Computed values

compound & case & theory & remark & result \\
\hline
2H-AlN & point defect Sb_N, charge +3, spin 3/2, about C3v symmetry, nucleus: N with 4 Al at 1.83 to 1.92 Å, 3.17 Å from the atom with the most spin, mean of 6 alike & DD-PBE0 on HSE06 geometries & the ground state is unsure; the sign means little, as η is near 1 & CQ(¹⁴N) -0.32 MHz \\
hexagonal BN & Be_B–V_N pair, at the measured lattice, charge -1, spin 1/2, about C2v symmetry, nucleus: N with 3 B at 1.46 to 1.52 Å, 1.52 Å from the atom with the most spin, mean of 2 alike & r2SCAN on HSE06 geometries & - & CQ(¹⁴N) 1.06 MHz; N↑ − N↓ in the atom's Voronoi cell 0.007 electrons \\